Calculated properties

Formula  Space group  Functional  Result
SrGaF5  P212121  r2SCAN  EFG Vzz (Sr) 2.77 ×10²¹ V/m²; quadrupole asymmetry parameter for strontium 0.88; unsigned quadrupole coupling constant (QCC) of Sr 20.4 MHz; highest NQR transition frequency for Sr 3.18 MHz; EFG Vzz (Ga) -5.06 ×10²¹ V/m²; quadrupole asymmetry parameter for gallium 0.21
CuAuNb2S4  #164  r2SCAN  EFG Vzz (Cu) -9.23 ×10²¹ V/m²; quadrupole asymmetry parameter for copper 0.00; unsigned quadrupole coupling constant (QCC) of Cu 49.1 MHz; highest NQR transition frequency for Cu 24.6 MHz; EFG Vzz (Nb) -5.47 ×10²¹ V/m²; quadrupole asymmetry parameter for niobium 0.00